DFT results

Q: What does revPBE give for a (100) slab of VO2(R) (13.6 Å film) (remark: doubtful: it includes the strain energy of another functional's geometry)?
A: The specific surface energy is 0.39 J/m2.

Task: estimate the DFT (PBEsol) result for a (11-20) slab of rhombohedral TiHfCN (space group R3m) (7.8 Å film).
Answer: specific surface energy 3.36 J/m2

Task: estimate the SevenNet-l3i5 (machine-learned potential) result for a (010) slab of monoclinic Cu2InAlO4 (space group C2/m) (6.2 Å film).
Answer: specific surface energy 0.69 J/m2

Q: What does MACE-MPA-0 (machine-learned potential) give for a (11-20) slab of rhombohedral GaAlO3 (space group R-3) (4.9 Å film)?
A: The specific surface energy is 1.48 J/m2.

Q: What does DFT (PBEsol) give for a (101) slab of tetrataenite (NiFe) (16.5 Å film) (remark: doubtful: it includes the strain energy of another functional's geometry)?
A: The specific surface energy is 2.78 J/m2.

Task: estimate the DFT (PBEsol) result for a (11-20) slab of rhombohedral BaCaF4 (space group R-3m) (8.3 Å film).
Answer: specific surface energy 0.36 J/m2

Q: What does revPBE give for a (100) slab of tetragonal Cd5Se4Te (space group I-4m2) (8.9 Å film) (remark: doubtful: it includes the strain energy of another functional's geometry)?
A: The specific surface energy is 0.17 J/m2.

Experimentally, Al2O3 (phase not stated) has a mean surface energy of 0.905 J/m² (polycrystal).
Q: What does PET-MAD-S 1.6 (machine-learned potential) give for a (001) slab of θ-Al2O3 (5.5 Å film)?
A: The specific surface energy is 1.16 J/m2.

In experiments on ZrO2 (monoclinic, P21/c), the mean surface energy is 1.9 J/m² (surface enthalpy, derived from experimental data).
Q: What does MACE-MPA-0 (machine-learned potential) give for a (010) slab of m-ZrO2 (10.5 Å film)?
A: The specific surface energy is 2.12 J/m2.

Task: estimate the PET-MAD-S 1.6 (machine-learned potential) result for a (110) slab of tetragonal Sc2CN (space group P4/mmm) (9.2 Å film).
Answer: specific surface energy 1.44 J/m2

Task: estimate the DFT (PBEsol) result for a (010) slab of orthorhombic TiSe (space group Pnma) (5.1 Å film).
Answer: specific surface energy 1.23 J/m2

Task: estimate the PET-OMat-S (machine-learned potential) result for a (0001) slab of layered hexagonal AlN (14.6 Å film).
Answer: specific surface energy 0.75 J/m2